crystal & symmetry & method & atomic volume [Å3/atom] \\
\hline
TaW2Al & Immm & DFT (r2SCAN) & 16.0 \\
HgTl4S2 & P-1 & hybrid DFT (HSE06) & 37.1 \\
monoclinic Zn₂HgIn₃P₃S₃ & Cm & DFT-PBEsol & 23.4 \\
VCoNi2 & P4/mmm & DFT-PBEsol & 10.6 \\
tetragonal HfZrPd₂Ge₄ & P4mm & r2SCAN+SOC & 17.2 \\
SrCd6Zn2Ag2 & Amm2 & optB86b-vdW & 21.7 \\
tetragonal TaCu₂Zn₃ & P4/mmm & DFT (r2SCAN) & 13.5 \\
cubic YScAuAg & F-43m & r2SCAN+D3(BJ)-ATM & 21.2 \\
monoclinic Pt₂Pd₅ & C2/m & PET-OMAD-S (machine-learned potential) & 14.6 \\
hexagonal Ca₂Mg₃Ag & P6₃/mmc & DFT (r2SCAN) & 26.0 \\
orthorhombic CoPd₅Cu₆Sn₄ & Fmmm & DFT-PBEsol & 14.5 \\
rhombohedral Ca₂PBr & R-3m & DFT-PBEsol & 26.2 \\
tetragonal Fe₂Al₃ & I4/mmm & DFT (r2SCAN) & 12.1 \\
orthorhombic Cd₃HgSe₃S & Amm2 & WC & 27.1 \\
rhombohedral Pd₄CoCu₃O₈ & R-3m & DFT (r2SCAN) & 10.8 \\
tetragonal Mg₈La & I4/mmm & DFT-PBEsol & 24.4 \\
orthorhombic Fe₅CoPt₄ & Pmmm & DFT-PBEsol & 12.9 \\
orthorhombic Y₆PtZn₅ & Cmmm & DFT (r2SCAN) & 22.3 \\
trigonal InSiTe₃ & P-31m & r2SCAN+D3(BJ) & 31.3 \\
monoclinic Pt₂Co₅Al₇ & P2/m & BEEF-vdW & 12.6 \\
orthorhombic InAlBSb₃ & Imm2 & DFT (LDA) & 26.2 \\
rhombohedral Ba₅Sr₂ & R-3m & r2SCAN+D4 & 61.5 \\
tetragonal Ta₅W₄Al & P4/mmm & DFT (r2SCAN) & 16.8 \\
MgZnCd2O4 & Pmmm & AM05 & 11.6 \\